First-principles data

crystal; case; theory; remark; result
Ru(PF3)4 on Al/Ru-terminated RuAl(110); -; rev-vdW-DF2; "this method missed its lab check; some starts fell apart, so it may be short-lived"; ΔEf [Ru(s), HF(g), PH3(g), H2(g) reference] -10.12 eV
Rh(CH2CHCH2)(CO) on Al/Rh-terminated RhAl(110) in the presence of preadsorbed Al(CH3) (4.0 × 10¹⁴ cm⁻²); 1.01 nm² cell; r²SCAN+rVV10//rev-vdW-DF2; the same calculation in rev-vdW-DF2 missed its lab check on clean surfaces; "ΔEf [Rh(s), CH4(g), H2O(g), H2(g) reference] 3.85 eV; E_ads − E_ads(clean surface), positive if weaker 0.03 eV"
AlHCl adsorbed on Al/Cu-terminated θ-CuAl2(101); -; r²SCAN+rVV10//rev-vdW-DF2; the same calculation in rev-vdW-DF2 missed its lab check; ΔE_form with Al(s) and HCl(g) as reference states -1.71 eV
SiH3SiH2SiH2 adsorbed on Si-terminated MnP-type RhSi(011) (axes b < a < c) precovered with 8.8 Cl per nm²; 1.58 nm² cell; optB88-vdW//rev-vdW-DF2; the same calculation in rev-vdW-DF2 missed its lab check on clean surfaces; "formation energy w.r.t. SiH4(g) + H2(g) -1.28 eV; E_ads − E_ads(clean surface), positive if weaker 0.26 eV"
O interstitial in amorphous In-Zn-O (In:Zn = 1:3); mean over 4 sites with 4 Zn around the defect's anion, Fermi level at the conduction band minimum, against ½O2; HSE06; "a learned potential made the glass; not checked against measurements, and a related check on crystals missed"; formation energy in charge state -2 -0.44 eV
C2H5 on Rh(111) with 2.5 Me-amd nm⁻² preadsorbed; 1.57 nm² cell, Me-amd: N,N'-dimethylacetamidinate; RPBE//rev-vdW-DF2; the same calculation in rev-vdW-DF2 missed its lab check on clean surfaces; formation energy w.r.t. CH4(g) + H2(g) 2.16 eV
MeCp adsorbed on Si-terminated HfSi(210) (axes b < c < a); -; RPBE//rev-vdW-DF2; the same calculation in rev-vdW-DF2 missed its lab check; formation energy w.r.t. CH4(g) + H2(g) 6.65 eV
interstitial molecular N2 in amorphous gallium zinc oxide (Ga:Zn = 1:2); mean over sites beside voids, Fermi level at the conduction band minimum, against N2 gas; r2SCAN; "a learned potential made the glass; not checked against measurements; without dispersion"; formation energy in charge state 0 0.26 eV
near-interface indium vacancy in the Al2O3/As-terminated In0.5Ga0.5As(001) stack; 8.4 Å into the In0.5Ga0.5As from interface 2, the lower As-terminated (001) face of In0.5Ga0.5As against Al2O3, at a site bonded to 4 As, Fermi level at the VBM of In0.5Ga0.5As, against tetragonal In; HSE06; "one site in one model; a broken-symmetry spin state; a hybrid's energy for a metal is a doubtful reference; not checked against measurements"; defect formation energy in charge state -1 3.78 eV
COOH on Ru(10-15) with 2.4 Me-amd nm⁻² preadsorbed; 1.69 nm² cell, Me-amd: N,N'-dimethylacetamidinate; RPBE//rev-vdW-DF2; the same calculation in rev-vdW-DF2 missed its lab check on clean surfaces; E_f [H2O(g)/CH4(g)/H2(g) reference] 1.99 eV
Ti_Si close to the Si4O5N2–Si(001) interface; 1.5 Å into the amorphous Si4O5N2 from interface 2, at a site bonded to 1 N + 3 O, Fermi level at the VBM of Si, against hcp Ti and Si; HSE06; "one site in one model; a hybrid's energy for a metal is a doubtful reference; not checked against measurements"; "defect formation energy in charge state 0 -0.17 eV; defect formation energy in charge state -1 1.75 eV"
near-interface V_Ge at SiO2/relaxed Si0.25Ge0.75(001); 6.1 Å into the Si0.25Ge0.75 from interface 2, at a site bonded to 3 Ge + 1 Si, Fermi level at the VBM of Si0.25Ge0.75, against Ge; r2SCAN; "one site in one model; not checked against measurements"; "defect formation energy in charge state 0 3.39 eV; defect formation energy in charge state -1 3.40 eV; defect formation energy in charge state -3 4.39 eV; defect formation energy in charge state -4 5.27 eV"
an O vacancy near the interface of HfO2 on Ge(001); 3.4 Å into the amorphous HfO2 from interface 1, the upper (001) face of Ge against HfO2, at a site bonded to 3 Hf, Fermi level at the VBM of Ge, against O2 molecules; r2SCAN; "one site in one model; a lower structure may be missing; not checked against measurements"; defect formation energy in charge state +2 2.44 eV
atomic H adsorbed on Al/Ir-terminated IrAl(110) precovered with 8.8 Cl per nm²; 1.02 nm² cell; optB88-vdW//rev-vdW-DF2; "the same calculation in rev-vdW-DF2 missed its lab check on clean surfaces; the surface itself rearranges"; "formation energy relative to H2(g) -0.11 eV; E_ads − E_ads(clean surface), positive if weaker 0.47 eV"
CHCHCCHO/Ir(100); -; r²SCAN+rVV10//rev-vdW-DF2; the same calculation in rev-vdW-DF2 missed its lab check; E_f [CH4(g)/H2O(g)/H2(g) reference] 3.20 eV
O vacancy in amorphous In–La–O with a cation ratio In:La of 5:1; mean over 6 sites with 3 In + 1 La around the O site, Fermi level at the conduction band minimum, against ½O2; HSE06; "a learned potential made the glass; not checked against measurements; some of its traps are shallow in r2SCAN, and may ionise in a larger cell; at some sites another trap is over 1 eV lower"; formation energy in charge state 0 3.79 eV
Cu(P(CH3)3) adsorbed on Al/Cu-terminated η2-CuAl(001) (axes b < c < a); -; RPBE//rev-vdW-DF2; the same calculation in rev-vdW-DF2 missed its lab check; ΔEf [Cu(s), CH4(g), PH3(g), H2(g) reference] 1.14 eV
atomic Ni adsorbed on Ni-terminated δ-Ni2Si(100) (axes b < a < c) precovered with 8.6 SiCl per nm²; 1.05 nm² cell; rev-vdW-DF2; "this method missed its lab check on clean surfaces; the layer rearranges into a lower form than its reference"; "formation energy relative to Ni(s) -0.41 eV; E_ads − E_ads(clean surface), positive if weaker -0.47 eV"
O_i in a-In-Ga-Zn-O (In:Ga:Zn = 1:2:1); at a site where it rests at charge 0 as a peroxide ion, with O bonded to Ga at 1.87 Å, Zn at 2.22 Å, and O bonded to Zn at 1.96 Å, In at 2.15 Å, Fermi level at the conduction band minimum, against ½O2; r2SCAN; "a learned potential made the glass; not checked against measurements, and a related check on crystals missed; a single hole may be bound too weakly; one site in one model; includes a lasting rearrangement of the glass"; formation energy in charge state -1 0.32 eV
near-interface Ge vacancy in Al2O3/Ge(001); 0.6 Å into the Ge from interface 1, the upper (001) face of Ge against Al2O3, at a site bonded to 2 Ge + 2 O, Fermi level at the VBM of Ge, against Ge; r2SCAN; "one site in one model; the defect moves or rebonds away from this site; its rebonding leaves an atom further out short of a bond; not converged with the cell's size; not checked against measurements"; "defect formation energy in charge state -3 2.25 eV; defect formation energy in charge state -4 2.38 eV"
O vacancy close to the Al0.25Ga0.75N(0001)/Al2O3 interface; 0.8 Å into the amorphous Al2O3 from interface 1, the Ga face, (0001), of Al0.25Ga0.75N against Al2O3, at a site bonded to 2 Al + 1 Ga, Fermi level at the VBM of Al0.25Ga0.75N, against O2 molecules; HISS; "one site in one model; not checked against measurements"; "defect formation energy in charge state +1 3.10 eV; defect formation energy in charge state 0 5.66 eV"
interstitial H near the interface of amorphous Al2O3 on ZnO(11-20); 4.2 Å into the amorphous Al2O3 from interface 2, bonded to 1 O at charge +1, bonded to 1 Al at charge -1, Fermi level at the VBM of ZnO, against H2 molecules; r2SCAN; "one site in one model; includes a wider rearrangement of the stack; not converged with the cell's size; not checked against measurements"; defect formation energy in charge state +1 -2.71 eV
CH2C adsorbed on Si/Ti-terminated Ti5Si3(0001); -; RPBE//rev-vdW-DF2; "the same calculation in rev-vdW-DF2 missed its lab check; the program warned about an electronic state; an adsorbed atom has sunk below the surface"; formation energy w.r.t. CH4(g) + H2(g) 2.45 eV
O interstitial close to the Si(110)/SiO2 interface; 1.2 Å into the Si from interface 2, bonded to 2 Si at charge 0, bonded to 2 Si at charge -2, Fermi level at the VBM of Si, against O2 molecules; r2SCAN; "one site in one model; its rebonding leaves an atom further out short of a bond; not checked against measurements"; defect formation energy in charge state -2 0.59 eV